We ran SevenNet-l3i5+D3(BJ) (machine-learned potential) on SSe3W2 in P3m1, no. 156 (+0.5% uniaxial strain along [1-100]) and found that its volume per atom is 19 Å^3/atom.